DFT results

## Nb5Ru6Pt in Immm, (001) surface, 6.3 Å film
PET-OMAD-S (machine-learned potential) results
surface energy: 2.7 J/m^2

## Ga2Mg5Ca in No. 12
r2SCAN meta-GGA results
average volume per atom: 23 A^3/atom

## Sc7Y3 in No. 12
GGA-PBEsol results
DOS near EF (about ±0.2 eV): 1.767 states/eV per atom
Hill shear modulus: 23.88 GPa
Young's modulus (Voigt–Reuss–Hill average): 61.71 GPa
Poisson's ratio (Hill): 0.292
polycrystalline longitudinal sound velocity: 4.649 km s⁻¹
polycrystalline transverse sound velocity: 2.520 km s⁻¹

## lakargiite (ZrCaO3), Sr dopant on a Zr site (Sr_Zr), 1 out of 8
HSE06 hybrid DFT results
theoretical widest gap in the density of states around EF: 3.226 eV
theoretical HOMO-LUMO gap: 2.215 eV
M_tot per cell: 2 Bohr magnetons
largest local magnetic moment (spin contribution): 0.625 Bohr magnetons

## Ti2F3Br3 in No. 38
DFT-LDA results
average volume per atom: 21 A^3/atom

## Co3RuLa2 in No. 194, (10-10) face, film thickness 13.3 Å
PET-OMat-S (machine-learned potential) results
surface energy: 0.7 J/m^2

## Ni5Ru4V4 in No. 87, (101) face, film thickness 10.4 Å
r2SCAN meta-GGA results
surface energy: 2.8 J/m^2

## stannite Cu2HgGeTe4 in I-42m, (100) surface, 12.3 Å film
HSE06 hybrid DFT results
E_vac − E_VBM: 5.0 eV

## TiZrHf3Se10, S dopant on a Se site (S_Se) (site 2 of 10) in a sheet, 1 out of 20
optPBE-vdW results
remark: doubtful: it includes the strain energy of another functional's geometry
energy of substitution: -0.6 eV

## RuNiCo6Rh4 in No. 2
r2SCAN meta-GGA results
remark: doubtful
Hill shear modulus: 96.79 GPa
Young's modulus (Voigt–Reuss–Hill average): 253.5 GPa
enthalpy of mixing ΔH_mix from the C2/m end members Rh2Co3Ni and Rh2Co3Ru: 7.476 meV per atom
Poisson's ratio (Hill): 0.309
polycrystalline longitudinal sound velocity: 5.799 km s⁻¹
polycrystalline transverse sound velocity: 3.046 km s⁻¹

## GaCoPt in No. 2
PBEsol+DMFT results
largest screened d-shell local moment in the paramagnetic phase: 1.277 Bohr magnetons
maximum instantaneous local moment of a d shell: 1.723 Bohr magnetons
quasiparticle mass enhancement factor m*/mb: 3.275

## Hg5Zn3Se4Te4 in No. 1
HSE06 hybrid DFT results
theoretical VBM–CBM gap: 0.6 eV

## Al2GaC in No. 194, (10-10) face, film thickness 13.2 Å
GGA-PBEsol results
workfunction: 4.0 eV

## TaNi2Al5 in I4/mmm, Zr substituting for Ta, 1 in 5
GGA-PBEsol results
DOS near EF (about ±0.4 eV): 0.299 states/eV per atom

## B-Nb2O5 in No. 15, vanadium dopant on a Nb site, 1 out of 8
r2SCAN meta-GGA results
energy of substitution: 1.8 eV

## ordered Na0.5Li0.5O in No. 194, (11-20) face, film thickness 8.2 Å
r2SCAN meta-GGA results
E_vac − E_VBM: 3.9 eV

## Sc2Ir in Fd-3m
HSE06 hybrid DFT results
DOS near EF (about ±0.4 eV): 0.653 states/eV per atom

## Sn3Ge7 in Imm2, neutral Sn vacancy (site 3 of 3), 30-atom cell
DFT-LDA results
DOS near EF (about ±0.4 eV): 0.253 states/eV per atom

## Hf4NbC4 in I4/m, neutral Ne interstitial, 36-atom cell, from the pure elements
GGA-PBEsol results
E_form: 4.1 eV

## B2 CuPd, Zr dopant on a Pd site (Zr_Pd), 1 out of 16
MACE-MPA-0 (machine-learned potential) results
energy of substitution: -1.3 eV

## TiGeTe6 in No. 12, two-dimensional structure, 2-layer-thick film
rVV10 results
E_vac − E_VBM: 4.9 eV

## RhCu7 in Fm-3m, neutral C interstitial, 32-atom cell
DFT-LDA results
DOS near EF (about ±0.4 eV): 0.391 states/eV per atom

## Zn3Cd3TeS3Se2 in No. 8
GGA-PBEsol results
electron band mass: 0.09 m₀

## Ag5ScY4 in No. 123
PET-OMAD-S (machine-learned potential) results
Hill shear modulus: 27.99 GPa
Young's modulus (Voigt–Reuss–Hill average): 74.23 GPa
single-crystal elastic constant C11: 93.89 GPa
single-crystal elastic constant C12: 59.12 GPa
single-crystal elastic constant C13: 58.78 GPa
single-crystal elastic constant C33: 98.00 GPa

## NaHCN2 in No. 57, neutral N on the C site (N_C), 40 atoms per supercell
r2SCAN meta-GGA results
theoretical widest gap in the density of states around EF: 1.648 eV
theoretical HOMO-LUMO gap: 1.648 eV

## Hg2SiGeS2 in No. 7
GGA-PBEsol results
E_form: -0.1 eV per atom

## CdAu2SiSe4 in No. 31
GGA-PBEsol results
E_form: -0.2 eV per atom

## SnSi2Ge3 in No. 6
PET-OMat-S (machine-learned potential) results
E_form: 0.1 eV per atom

## LaAg3Sb2 in P-3m1, (10-10) surface, 4.0 Å film
r2SCAN meta-GGA results
average nearest-neighbor distance: 2.817 Å
film thickness (nucleus to nucleus): 2.519 Å
smallest interatomic separation: 2.713 Å

## Zr4CuGa in P4/mcc, (101) surface, 8.1 Å film
HSE06 hybrid DFT results
workfunction: 3.5 eV

## AlAu6Pd2, (100) thin film, slab thickness of about 14 Å, indexed in the ordered cell, Au atoms nearest the surface replaced with Ag
HSE06 hybrid DFT results
DOS near EF (about ±0.2 eV): 0.267 states/eV per atom

## Sb4Te3 in R-3m, Ta substituting for Sb (6-fold site), 1 in 16
r2SCAN meta-GGA results
M_tot per cell: 2.071 Bohr magnetons
largest local magnetic moment (spin contribution): 1.230 Bohr magnetons